| Crystal | Case | Method | Remark | Result |
|---|---|---|---|---|
| the reactant complex of the gas-phase protolysis RhCl2F + HF → RhClF2 + HCl | triplet | ωB97X-D3(BJ) | - | ΔS(298 K, 1 bar) relative to separated reactants -131.3 J/(mol K); Hirshfeld fragment charge (first reactant) -0.10 e; integrated spin density on the atoms of reactant 1 2.00 |
| product complex of the gas-phase abstraction SiH(N(CH3)2)3 + F → Si(N(CH3)2)3 + HF | spin doublet | ωB97X-D3(BJ) | - | ΔS(298 K, 1 bar) relative to separated reactants -104.3 J/(mol K); Hirshfeld fragment charge (first reactant) 0.29 e; integrated spin density on the atoms of reactant 1 1.00 |
| reactant complex of the gas-phase reaction Mo(cyclo[CH2CHCHCHCHCHCH])(CO)2 + Si(NH2)(OSiH3)3 → MoH(NHSi(OSiH3)3)(cyclo[CH2CHCHCHCHCHCH])(CO)2 | singlet; second reactant: a molecular model of an amino group on oxide; surface modeled: silicon oxynitride | ωB97X-D3(BJ) | - | ΔS(298 K, 1 bar) relative to separated reactants -216.9 J/(mol K); Hirshfeld fragment charge (first reactant) -0.10 e |
| entrance complex for the AlH(CH2)(CH3) + HBr abstraction channel of the gas-phase Br + AlH(CH3)2 reaction | spin doublet | ωB97X-D3(BJ) | - | ΔS(298 K, 1 bar) relative to separated reactants -99.7 J/(mol K); d(Al–Br) of the additional bond between the reactants 2.28 Å; Al-Br Mayer bond order (extra bond between the reactants) 1.07; Hirshfeld fragment charge (first reactant) 0.24 e; integrated spin density on the atoms of reactant 1 0.96 |
| entrance-channel complex of the gas-phase Hf(OH)F3 + H2O → Hf(OH)2F2 + HF protolysis | multiplicity = 1 | ωB97X-D3(BJ) | - | ΔS(298 K, 1 bar) relative to separated reactants -131.7 J/(mol K); Hirshfeld fragment charge (first reactant) -0.22 e |
| the reactant complex of the gas-phase abstraction Cu(dmap)2 + CH3 → Cu(CH3N(CH3)CHCH(CH3)O)(dmap) + CH4 | singlet; dmap: 1-dimethylamino-2-propoxide | ωB97X-D3(BJ) | - | ΔS(298 K, 1 bar) relative to separated reactants -158.3 J/(mol K); d(Cu–C) of the additional bond between the reactants 1.91 Å; Cu-C Mayer bond order (extra bond between the reactants) 0.99; Hirshfeld fragment charge (first reactant) 0.08 e |
| reactant complex of the gas-phase oxidative addition Ir(C2H4)Cp + N2H4 → Ir(C2H4)(NH2)2Cp | multiplicity = 1 | ωB97X-D3(BJ) | - | ΔS(298 K, 1 bar) relative to separated reactants -172.5 J/(mol K); Hirshfeld fragment charge (first reactant) -0.24 e |
| product-complex minimum on the gas-phase potential energy surface for the protolysis Rh(CH3O)F5 + CH3OH → Rh(CH3O)2F4 + HF | spin doublet | ωB97X-D3(BJ) | spin-contaminated; a ground state's spin is unsure | ΔS(298 K, 1 bar) relative to separated reactants -155.4 J/(mol K) |
| an intermediate of the gas-phase ligand exchange MoO2I2 + Al(N(CH3)2)3 → MoO2(N(CH3)2)I + Al(N(CH3)2)2I | singlet, with both the old and the new bonds | ωB97X-D3(BJ) | - | ΔS(298 K, 1 bar) relative to separated reactants -195.0 J/(mol K); Hirshfeld fragment charge (first reactant) -0.02 e |
| reaction intermediate of ReF6 + Al(CH3)2Cl → ReClF5 + Al(CH3)2F (ligand exchange, gas phase) | multiplicity 2, with the old bond retained and the new bond formed | ωB97X-D3(BJ) | - | ΔS(298 K, 1 bar) relative to separated reactants -177.6 J/(mol K); Hirshfeld fragment charge (first reactant) -0.10 e; integrated spin density on the atoms of reactant 1 0.99 |
| product complex of the gas-phase ligand exchange Co(tmeda)Cl2 + Al(C2H5)3 → Co(tmeda)(C2H5)Cl + Al(C2H5)2Cl | quartet; tmeda: tetramethylethylenediamine | ωB97X-D3(BJ) | - | ΔS(298 K, 1 bar) relative to separated reactants -198.2 J/(mol K); d(Cl–Al) of the additional bond between the reactants 2.31 Å; Cl-Al Mayer bond order (extra bond between the reactants) 0.58; Hirshfeld fragment charge (first reactant) 0.31 e; integrated spin density on the atoms of reactant 1 2.83 |
| reactant complex of the gas-phase oxidative addition Rh(EtCp) + SiHCl3 → RhH(SiCl3)(EtCp) | triplet spin state | ωB97X-D3(BJ) | - | ΔS(298 K, 1 bar) relative to separated reactants -172.3 J/(mol K); Rh–Cl bond length for the shorter additional bond between the two reactants 2.50 Å; MBO(Rh–Cl) for the shorter additional inter-reactant bond 0.39; rhodium–chlorine interatomic distance (longer additional reactant–reactant bond) 2.65 Å; Rh-Cl Mayer bond index for the longer of the additional bonds between the reactant fragments 0.29; Hirshfeld fragment charge (first reactant) 0.09 e |